Calculated properties

With HSE06, we obtain for CsBiTe2 (R3m) (remark: doubtful) a hole conductivity effective mass (directional harmonic mean) of 1.725 m₀.
Calculations on GaAl3SbPAs2 (Imm2, orthorhombic) (ordered Imm2 structure with 100% unlike-atom pairs) with PBEsol yield a hole conductivity effective mass (directional harmonic mean) of 0.203 m₀, a shear modulus (VRH average) of 38.25 GPa, a VRH-averaged elastic modulus E of 96.83 GPa, an ω_max(Γ) of the simulation cell of 383.9 cm-1, a ΔE vs. Amm2 order of 8.643 meV/atom and a Voigt-Reuss-Hill Poisson ratio ν_VRH of 0.266.
Calculations on wurtzite gallium monoarsenide (P6_3mc, hexagonal) ([0001]–[1-100] shear strain: +5.4%) with PBEsol yield a hole conductivity effective mass (directional harmonic mean) of 0.182 m₀, a median energy of optical transitions of 3.504 eV, an energy relative to the unstrained structure of 6.950 meV/atom and a shear stress σ_s of 1.784 GPa. As measured, unstrained GaAs (zincblende, F-43m) has a hole mass of 0.45 m_e.
With r2SCAN, we obtain for B7As3Sb4 (R3, rhombohedral) a hole conductivity effective mass (directional harmonic mean) of 0.214 m₀.
Calculations on NaBrF2 (R-3m, rhombohedral) with r2SCAN yield a hole conductivity effective mass (directional harmonic mean) of 1.282 m₀.
Calculations on KTlZn2As2 (P-3m1, trigonal) with r2SCAN-L yield a hole conductivity effective mass (directional harmonic mean) of 0.126 m₀.
With HSE06, we obtain for NaMgAsO4 (I-4, tetragonal) (remark: doubtful) a hole conductivity effective mass (directional harmonic mean) of 5.769 m₀.
Calculations on Ba3CaTe2Se2 (Ima2, orthorhombic) with r2SCAN yield a hole conductivity effective mass (directional harmonic mean) of 0.467 m₀ and a ΔE vs. Cmmm order of -38.89 meV/atom.
With r2SCAN, we obtain for ilmenite-type zinc tin trioxide (P = 10 GPa) (remark: doubtful) a hole conductivity effective mass (directional harmonic mean) of 2.768 m₀.
With r2SCAN, we obtain for InB3N4 (Imm2) (remark: doubtful: the gap is so narrow that the bands may be inverted) a hole conductivity effective mass (directional harmonic mean) of 0.556 m₀.
Calculations on C8H6O4S2W (P-1) (at 2 GPa) with rVV10 yield a hole conductivity effective mass (directional harmonic mean) of 3.516 m₀.
Calculations on Y2Sc3Ga2N7 (I4mm) with r2SCAN yield a hole conductivity effective mass (directional harmonic mean) of 0.383 m₀.
With LDA, we obtain for LiAlSe2 (I-42d) (-2.4% uniaxial strain along [100], other dimensions held) a hole conductivity effective mass (directional harmonic mean) of 0.519 m₀, an energy relative to the unstrained structure of 2.502 meV/atom and a tension-positive uniaxial stress of -1.453 GPa.
Calculations on C3H5N3O8 (Cmc2_1, orthorhombic) with rVV10 (remark: doubtful) yield a hole conductivity effective mass (directional harmonic mean) of 7.573 m₀.
With r2SCAN, we obtain for Rb2LiRhF6 (Fm-3m, cubic) (remark: doubtful) a hole conductivity effective mass (directional harmonic mean) of 5.920 m₀.
Calculations on Pb3STe2 (Immm) with PBEsol yield a hole conductivity effective mass (directional harmonic mean) of 0.113 m₀.
Calculations on In4C2SSe (I-4, tetragonal) with SOGGA yield a hole conductivity effective mass (directional harmonic mean) of 0.136 m₀, a shear modulus (VRH average) of 35.80 GPa, a VRH-averaged elastic modulus E of 94.15 GPa, a C11 of 118.0 GPa and a C12 of 68.54 GPa.
With LDA, we obtain for zinc orthosilicate (I-42d, tetragonal) (-2% axial strain in the [001] direction) (remark: doubtful) a hole conductivity effective mass (directional harmonic mean) of 2.923 m₀.
Calculations on Pb2CaB6O12 (R-3, rhombohedral) (-2.25% (0001) biaxial strain) with r2SCAN+rVV10 yield a hole conductivity effective mass (directional harmonic mean) of 1.546 m₀, an energy relative to the unstrained structure of 8.368 meV/atom and a mean biaxial stress (tension positive) of -4.963 GPa.
Calculations on boron monophosphide (P6_3/mmc, hexagonal) (-0.75% (0001) biaxial strain) with LDA yield a hole conductivity effective mass (directional harmonic mean) of 0.297 m₀.
Calculations on KTlI2 (R-3m) (at 8 GPa) with r2SCAN yield a hole conductivity effective mass (directional harmonic mean) of 0.532 m₀.
With r2SCAN+D4, we obtain for C4O2Se4 (P21/c) a hole conductivity effective mass (directional harmonic mean) of 3.158 m₀.
With r2SCAN, we obtain for LiVSe2 (R3m) a hole conductivity effective mass (directional harmonic mean) of 1.259 m₀.
With r2SCAN+D3(BJ), we obtain for RbPaF6 (Cmme, orthorhombic) (P = 2.5 GPa) (remark: doubtful: two programs disagree under rVV10) a hole conductivity effective mass (directional harmonic mean) of 4.151 m₀.